Calculated properties

MgLaAgSi2 (I-4m2) | r2SCAN-L | ΔE_f -0.46 eV per atom
Au2Sn3Pb (Pn-3m) | r²SCAN | ΔE_f -0.02 eV per atom
Fe3Co3Pd4 (P3m1) | HSE06 | ΔE_f -0.16 eV per atom
YFeO3 (Imma) | PBEsol (remark: doubtful) | ΔE_f -2.47 eV per atom